Q: What does PBE give for Ag1 Co1 Cu6 (P4/mmm, #123) (ε_biax = -3% in the (001) plane)?
A: The spin polarization ratio near the Fermi energy is -60.28 %, the largest on-site spin moment is 1.383 μ_B and the E(ε) − E(0) is 12.16 meV/atom.

Q: What does PBEsol give for Co2 Fe5 (Fmmm, #69) (ε_biax = +0.8% in the (001) plane)?
A: The spin polarization ratio near the Fermi energy is -17.10 %, the largest on-site spin moment is 2.449 μ_B, the E(ε) − E(0) is 1.437 meV/atom and the average in-plane normal stress (+ tensile, − compressive) is 2.798 GPa.

Q: What does PBE give for Ce1 Cu2 La1 Sn2 (P-3m1, #164) (+3% (11-20) biaxial strain, out-of-plane dimension fixed)?
A: The spin polarization ratio near the Fermi energy is 82.66 %, the largest on-site spin moment is 0.729 μ_B and the average in-plane normal stress (+ tensile, − compressive) is 3.848 GPa.

Q: What does PBE give for Fe1 Mn1 Ni2 (P4/mmm, #123) (remark: doubtful)?
A: The spin polarization ratio near the Fermi energy is 9.78 %.

Task: estimate the r2SCAN result for Co3Ni4Cu3 (P3m1) (+2% biaxial strain in the (0001) plane) (remark: doubtful).
Answer: spin polarization ratio near the Fermi energy -59.84 %

Q: What does PBEsol give for Ni2 Pd1 (P-3m1, #164) (uniaxial [0001] strain of +2%, laterally clamped) (remark: doubtful)?
A: The spin polarization ratio near the Fermi energy is -76.77 %.

Q: What does r²SCAN+rVV10 give for O6 Ru1 Sr2 Zr1 (I4/m, #87) (-4.5% (001) biaxial strain, out-of-plane dimension fixed)?
A: The spin polarization ratio near the Fermi energy is -100 % and the largest on-site spin moment is 1.438 μ_B.

Q: What does r2SCAN give for K2ReF4Cl2 (P4/mmm)?
A: The spin polarization ratio near the Fermi energy is -2.44 % and the largest on-site spin moment is 3.186 μ_B.

Task: estimate the r2SCAN result for Cr1 N1 (Fm-3m, #225) (cell parameters taken from NbN).
Answer: spin polarization ratio near the Fermi energy 98.85 % and largest on-site spin moment 3.033 μ_B
Experimentally, unstrained Cr1 N1 (phase not stated) has an ordered moment of 2.36 μB (for Cr, 4.2 K, low-temperature distorted phase, neutron diffraction).

Q: What does PBEsol give for a sheet of S6 Sn2 V1 (both in-plane lattice constants changed by +2%)?
A: The spin polarization ratio near the Fermi energy is 89.17 %, the largest on-site spin moment is 0.920 μ_B, the E(ε) − E(0) is 6.793 meV/atom and the average in-plane stress (tensile positive) is 1.583 N/m.

Q: What does PBE+D3(BJ) give for Se2 V1 (P-3m1, #164) (remark: not the ground state)?
A: The spin polarization ratio near the Fermi energy is -2.57 % and the largest on-site spin moment is 0.517 μ_B.

Q: What does PBE give for cubic BaRuO3 (uniaxially strained by +1% along [111])?
A: The spin polarization ratio near the Fermi energy is -0.77 %.

Task: estimate the optB88-vdW result for WReS2Se2 (P-6m2) (at 6 GPa).
Answer: spin polarization ratio near the Fermi energy -11.18 % and largest on-site spin moment 0.396 μ_B

Task: estimate the PBEsol result for La1 Pr1 Si4 Zn6 (P6/mmm, #191) (ε_biax = -2.4% in the (0001) plane).
Answer: spin polarization ratio near the Fermi energy 47.44 %, largest on-site spin moment 2.053 μ_B and average in-plane normal stress (+ tensile, − compressive) -2.979 GPa

Q: What does PBE give for Eu1 N2 Sn1 (P3m1, #156) (remark: doubtful)?
A: The spin polarization ratio near the Fermi energy is 88.96 %.

Task: estimate the LDA result for Mn1 Pt1 Sb1 (P4/nmm, #129).
Answer: spin polarization ratio near the Fermi energy 23.30 % and largest on-site spin moment 3.708 μ_B
In the lab, Mn1 Pt1 Sb1 (half-Heusler, F-43m) shows an ordered moment of 4.02 μB (for Mn, spin moment only, XMCD sum rules).

Q: What does PW91 give for Li8 O6 V1 (R-3, #148) (ε_biax = +1.5% in the (0001) plane) (remark: doubtful)?
A: The spin polarization ratio near the Fermi energy is 98.94 %.

Q: What does PBEsol give for SrCaMn2Bi4 (P4mm) (remark: not the ground state)?
A: The spin polarization ratio near the Fermi energy is -26.82 % and the largest on-site spin moment is 3.652 μ_B.

Task: estimate the LDA result for SrRuO3 (P4/mbm) (remark: doubtful).
Answer: spin polarization ratio near the Fermi energy -17.87 %

Q: What does PBE+D3(BJ) give for Mo2 Re1 S8 W1 (P3m1, #156) (+2% (0001) biaxial strain, out-of-plane dimension fixed) (remark: doubtful)?
A: The spin polarization ratio near the Fermi energy is 19.95 %.

Task: estimate the PBE result for Co6 Ga2 Mn3 Sn1 (P-3m1, #164) (remark: doubtful: the average over energy may be far from the value at the Fermi level itself, and can even change the other way).
Answer: spin polarization ratio near the Fermi energy 11.52 %

Q: What does PBE give for perovskite SrVO3 (-1.5% (110) biaxial strain, out-of-plane dimension fixed) (remark: doubtful)?
A: The spin polarization ratio near the Fermi energy is 13.85 %, the largest on-site spin moment is 0.298 μ_B and the E(ε) − E(0) is 7.632 meV/atom.

Task: estimate the PBEsol result for Fe3 La1 Si2 (P6/mmm, #191).
Answer: spin polarization ratio near the Fermi energy -62.55 % and largest on-site spin moment 1.186 μ_B

Task: estimate the PW91 result for O6 Re1 Sc1 Sr2 (Fm-3m, #225) (remark: doubtful).
Answer: spin polarization ratio near the Fermi energy 28.08 % and largest on-site spin moment 0.406 μ_B